{"formula": "NaKH2", "sg": "R3m", "xc": "r2SCAN meta-GGA", "density [g/cc]": 1.464, "mean distance to the closest neighbouring atom [Å]": 2.589, "unit cell dimension a [Å]": 3.597, "c lattice constant [Å]": 19.47, "⟨d⟩ from the Na site to its 6 NNs [Å]": 2.555}
{"formula": "Nb2Al3", "sg": "Fdd2", "xc": "HSE06 hybrid DFT", "density of states within about 0.2 eV of the Fermi energy [states/eV per atom]": 0.453}